Calculated properties

| formula | symmetry | case | method | remark | result |
|---|---|---|---|---|---|
| SiMe3(NMe2) adsorbed on fluorinated bixbyite In2O3(111), with 10.1 F per nm² | - | coverage 0.56 per nm², intact | ωB97M-V//r2SCAN+rVV10 | not checked against measurements; one of several forms of this termination | E_ads (negative for stable adsorption) -1.42 eV |
| hydroxylated (0001) surface of α-Al2O3 at a bridging OH coverage of 15.3 nm⁻² | - | band of the bend of OH bonded to three Al (the lower in wavenumber of 2 such; one mode per cell) at the reacting site after the step O-SiMe3* + Al2Me6 → O-Al2Me5* + SiMe4 (earlier: SiMe3(NMe2) binds at O-H and loses NMe2 as HNMe2), 1.4 nm² cell | r2SCAN+rVV10 | such values missed their lab check in r2SCAN+rVV10; the product may have lower forms; less sure, as it couples to atoms that were held | harmonic vibrational frequency 852 cm⁻¹ |
| ZB InP | - | (P_In–S_P) defect complex, charge +1, atom: In with 1 S at 2.52 Å and 3 P at 2.53 to 2.55 Å, 2.5 Å from the defect | r2SCAN ΔSCF | such values missed their lab check, which had only other elements; one k-point can split like atoms by about 0.3 eV | In 3d core-level binding energy shift from the defect-free crystal 0.33 eV; initial-state component of the indium 3d XPS chemical shift, referenced to the defect-free host 0.27 eV; ΔE_B(In 3d) due to final-state effects (vs. the pristine host) 0.06 eV |
| the reaction HCl* → Cl* + H* on Al-terminated Ni2Al3(10-11) | - | - | harmonic transition-state theory on RPBE//rev-vdW-DF2 | - | log₁₀ of the forward rate constant k_f (s⁻¹) at 200 °C 11.9; log₁₀ of the forward rate constant k_f (s⁻¹) at 300 °C 11.9; log₁₀ of the forward rate constant k_f (s⁻¹) at 400 °C 11.9; common logarithm of the rate constant of the back reaction in s⁻¹ per site, at 300 °C and unit coverages -5.6; log10 γ at 300 °C, γ = reaction probability per gas-surface collision -2.0 |
| amorphous SiO2 sandwiched between TiN(001) electrodes with 1.7 additional O atoms/nm² | - | Si atom (bonded to 3 O at 1.61 to 1.71 Å and 1 Si at 2.46 Å; 1.5 Å from the defect's centre; 3.0 Å into the amorphous SiO2 from the electrode's outer plane) at an O vacancy (3.9 Å into the amorphous SiO2 from the electrode's outer plane) in a stack | LAK ΔSCF on r2SCAN geometries | atoms' shifts narrowly missed their lab check; one small model of the interface; the shift's zero is unsure by a few tenths of an eV; the frozen core made Si's shifts 12% too large in test molecules | ΔBE(Si 2p) vs. the defect-free a-SiO2 average at 3–5.5 Å from the metal -1.25 eV |
| a 6-atom Re cluster on a free monolayer of MoS2, with one top S in 16 missing | - | lowest flat-lying form | r2SCAN+rVV10 | the flat form isn't level | shortest Re-Re distance in the cluster 2.34 angstrom; shortest bond length to surface S 2.34 angstrom; Q_Bader of the cluster 1.41 e; m_s of the cluster (Hirshfeld, net) 1.5 μ_B; metal–support adhesion energy of the whole cluster, with the free cluster held in its adsorbed shape (positive if bound) 9.33 eV |
| the aqueous reaction H2O + Zn(OH)(SeH)(H2O)2 → Zn(OH)2(H2O)2 + SeH2 | - | undissociated molecules at 1 mol/L in pure water, no explicit solvent | ωB97M-V/SMD//B3LYP-D4 | checked against only a few measurements | ΔG_rxn at 25 °C 62.9 kJ mol⁻¹; reaction energy (electronic, no ZPE or thermal corrections) 84.9 kJ mol⁻¹ |
| amorphous ternary oxide containing gallium and zinc in a mole ratio of 1 to 2 | - | Zn atom (bonded to 5 O; 3.14 Å from the defect) at interstitial H (charge -1; as H on metal; nearest metals Zn at 1.6 Å, Zn at 1.7 Å, Zn at 2.3 Å, Zn at 2.5 Å and Ga at 2.9 Å) | HSE06 on r2SCAN geometries | such values missed their lab check; a learned potential made the glass; usually not the lowest form at this charge | C_Q(⁶⁷Zn) 15.0 MHz |
| NiSi | Pnma | Pt-O pair (Pt on Ni's site and O off-centre on a vacant Ni site), MnP type structure, 96-site supercell, 2.84 Å apart, on lattice sites 2.65 Å apart, sharing 1 host neighbour, O beside 3 Si | PBEsol on rescaled r2SCAN geometries | not checked against measurements; may include binding to the vacancy beside O; the interaction reaches far, so further shells and periodic images may matter | binding energy (positive for attraction) 0.078 eV |
| cubic GaAs | - | (O_As–V_Ga) defect complex, net spin 2 μB at charge 0 and 1 μB at charge -1 | HSE | from an extrapolated curve; such barriers missed their lab check, and real ones can be far lower | classical electron trapping barrier from configuration-coordinate potential energy curves, defect charge 0 before capture 0.91 eV; E_b (Marcus), electron capture, q = 0 1.13 eV; classical hole capture barrier at charge -1 from the configuration coordinate diagram 0.00 eV; Marcus barrier height for hole trapping at the defect with charge -1 0.00 eV |
| MgZn3Se4 | P-43m | Gd on Mg's site, an ordered alloy | HSE | this method missed its lab check | highest thermodynamically stable charge state 1 e; lowest stable defect charge state 0.00 e |
| isolated slab with 6 metal-atom layers built from bulk ferroelectric Pca21 ZrO2 in the (001) orientation | - | polar axis c, with 2 H2O taken up on each face per 27 Å² cell, faces named by its polarization as cut | LDA on r2SCAN+rVV10 geometries | the same calculation in r2SCAN+rVV10 missed its lab check; the film left that phase as it relaxed, and what it became depends on the search; rough, as the bare film leaves this phase | energy of adsorption on the initially bare film, per H2O (negative when energetically favoured) -1.912 eV |
| α-quartz SiO2 | P3_221 | (F_O–Mg_Si) defect complex, net spin 1 μB at charge 0 and 0 μB at charge -1 | DD-r2SCAN | such values missed their lab check | emission FWHM at 0 K for electron capture in charge state 0 0.73 eV; full width at half maximum of the emission band at 0 K for hole capture at charge -1 0.71 eV |
| gaseous GeCl4(py) | - | name: tetrachloro(pyridine)germanium | binary-encounter-Bethe (BEB) theory on G0W0 levels//ωB97X-D3(BJ) | not checked against measurements | electron energy at the ionization cross section maximum 70 eV |
| OH-terminated amorphous InGaZnO4 (6.9 OH nm⁻²) | - | loss peak (mostly the O-H stretch of OH bonded to Ga) in the infrared difference spectrum (after less before, reacting groups only, field normal to the surface, 20 cm-1 line width) of the step O-H* + O-ZnEt* → (O)2Zn* + C2H6 (earlier: ZnEt2 binds at O-H and loses Et as C2H6), 1.2 nm² cell | r2SCAN+rVV10 | not checked against measurements; one small patch, and a learned potential made the glass; the product may have lower forms | IR intensity loss per cell (equivalent single line of the same peak height) 5.2 km/mol |
| amorphous In-Ga-Zn oxide (In:Ga:Zn = 3:2:1) | - | Ga atom (bonded to 5 O; 3.67 Å from the defect) at an O vacancy (charge 0; the missing O was bonded to 2 In, 1 Ga and 1 Zn; nearest metals Zn at 1.5 Å, Ga at 1.7 Å, In at 2.2 Å, In at 2.7 Å and In at 3.2 Å) | r²SCAN | not checked against measurements; a learned potential made the glass; with the core hole its sign may differ | initial-state Ga 1s binding energy relative to the average for gallium in the defect-free film -0.05 eV; initial-state chemical shift of the Ga 1s XPS binding energy from the same atom's defect-free value 0.00 eV |
| 4H-SiC | P6_3mc | (Sc_Si–V_C) defect complex, in its lowest form at each charge | HSE | not checked against measurements | change in charged-state formation energy at E_F = VBM, q = +1, hydrostatic ΔV/V = -1.5% 104 meV; change in charged-state formation energy at E_F = VBM, q = +1, hydrostatic ΔV/V = +1.5% -112 meV; strain-induced shift in formation energy under -2% in-plane biaxial strain on (001), q = +1, E_F = E_VBM 377 meV; strain-induced shift in formation energy under +2% in-plane biaxial strain on (001), q = +1, E_F = E_VBM -311 meV; change in defect formation energy at -1% strain under uniaxial stress along [100] for charge state +1, most favorable orientation, Fermi level at the VBM 91 meV; change in defect formation energy at +1% strain under uniaxial stress along [100] for charge state +1, most favorable orientation, Fermi level at the VBM -54 meV |
| Nb | Im-3m | B interstitial at the 1/2⟨111⟩ screw dislocation, Burgers vector 1/2⟨111⟩, line along ⟨111⟩, one defect per 8.5 Å of line | GGA-PBEsol | - | nearest-neighbor distance of B at the dislocation core 2.18 angstrom; net charge of B at the dislocation core from Löwdin population analysis -0.79 e; distance r from the core center, most stable site 1.2 angstrom; excess Voronoi cell volume at its preferred segregation site in the solute-free core 2.1 % |
| Ga–N bond cleavage in GaCl2(H2O)-NHGa(OH)2(H2O) (a cluster model of GaN) by OH⁻ in aqueous solution | - | 3 further explicit waters, etchant at 1 mol/L, hydrolysis | ωB97M-V/SMD//B3LYP-D4 | this method missed its lab check; includes the metal's uptake of water; the metal may hold too few waters; forms with a further bridge, which can be much lower, were left out | electronic complexation energy (reactant complex minus separated reactants) -141.8 kJ mol⁻¹; electronic barrier to Ga–N bond scission measured from the separated reactants -84.1 kJ mol⁻¹; electronic energy of the product complex relative to the isolated reactants -152.2 kJ mol⁻¹ |
| the aqueous cleavage of the Ge-N bond of GeF3-NH2 (a cluster model of the oxidised surface of a nitride of Ge) by H2O2 (keeping its O-O bond) | - | 3 further explicit waters, etchant at 1 mol/L, associative path | PBE0-D3(BJ)/SMD//B3LYP-D4 | this method missed its lab check | Gibbs free energy barrier at 25 °C (largest rise from the reactants or any preceding minimum) 80.6 kJ mol⁻¹; log₁₀(k_TST/s⁻¹) per bond (25 °C, [etchant] = 1 M) -1.3 |
| cubic zinc-blende Al0.75Sc0.25N with 2.08% of the cations substituted by Ca and 2.08% by Si | - | stress-free, one quasi-random Al34Sc12SiCaN48 cell | r²SCAN | not checked against measurements | lattice parameter a 4.509 angstrom |
| hafnon (HfSiO4) | - | Sb_Hf center, charge -2, spin 1/2, about D2d symmetry, nucleus: O with 1 Si at 1.61 Å and 1 Hf at 2.03 Å, 2.64 Å from the atom with the most spin, mean of 4 alike | HSE | this charge is never the stable one | ¹⁷O A-tensor eigenvalue of smallest magnitude -84.2 MHz; ¹⁷O principal hyperfine coupling constant (middle by magnitude) -84.3 MHz; principal component of A(¹⁷O) with the largest absolute value -110 MHz; core-polarisation term of the isotropic ¹⁷O HFCC 5.37 MHz |
| gas-phase ligand-exchange reaction Ti(CH3)Br3 + Al(CH3)3 → Ti(CH3)2Br2 + Al(CH3)2Br | - | - | ωB97X-D3(BJ) | - | first reactant's reacting Ti–Br bond length 2.32 angstrom; MBO(Ti–Br) for the reacting bond in the first reactant 1.17; Hirshfeld charge of Ti in the first reactant 0.37 e; reacting Al-C bond distance in reactant 2 1.96 angstrom; second-reactant Mayer bond order for the Al–C bond that undergoes reaction 1.05; charge on the aluminum centre in the second reactant by Hirshfeld partitioning 0.59 e |
| solid Tb(bipy)(hfac)3 | - | molecular crystal, space group P-1, 4 formula units per primitive cell, an ordered model of a disordered crystal | r2SCAN+rVV10//rev-vdW-DF2 | the same calculation in rev-vdW-DF2 missed its lab check on differences between like compounds | energy of sublimation in the static-lattice approximation 197.3 kJ mol⁻¹; Δ_subH at 298 K (approximated by static Δ_subE − 2RT) 192.4 kJ mol⁻¹ |